First-principles data

| crystal | case | method | remark | ε(+3/+2) − E$_{VBM}$, a-InGaZn$_{4}$O$_{7}$ [eV] | ε(+3/0) − E$_{VBM}$, a-InGaZn$_{4}$O$_{7}$ [eV] | ε(+2/0) − E$_{VBM}$, a-InGaZn$_{4}$O$_{7}$ [eV] |
|---|---|---|---|---|---|---|
| V_O with added N near the a-Al$_{2}$O$_{3}$/a-InGaZn$_{4}$O$_{7}$ interface | 2.2 Å into the amorphous InGaZn4O7 from interface 1 | hybrid DFT (HSE06) | one site in one model; includes a wider rearrangement of the stack; this method missed its lab check | 1.22 | 1.32 | 1.37 |